First-principles data

Formula	Space group	Method	ΔHf [eV atom⁻¹]	expt.
TlGa2F7	I4/mmm, #139	r²SCAN	-2.5	-
TlBaBr3	Pnma, #62	r²SCAN	-1.9	-
Ag4SO4	I-42m	r²SCAN	-0.7	-
magnesium hydride	Pa-3, #205	r²SCAN	-0.2	MgH2 (P42/mnm): formation enthalpy -74 kJ/mol, or -0.256 eV/atom (from hydrogen-saturated metal and H2 gas, van't Hoff plot)